[LAK ΔSCF on r2SCAN geometries] InGaZnO₄ in a low-density amorphous state at 4.75 g/cm³, Zn atom (with a share of the trapped electrons; neighbours O at 1.87 and 1.93 Å; nearest metal In at 2.57 Å; 2.35 Å from the defect) at an O vacancy (charge 0; the missing O was bonded to 1 In, 1 Ga and 2 Zn; nearest metals Zn at 2.1 Å, Ga at 2.2 Å, In at 2.3 Å, Zn at 2.4 Å and Zn at 3.0 Å) (remark: not checked against measurements; a learned potential made the glass): core-level Zn 2p binding-energy shift (relative to its element's mean in the defect-free film) = 0.00 eV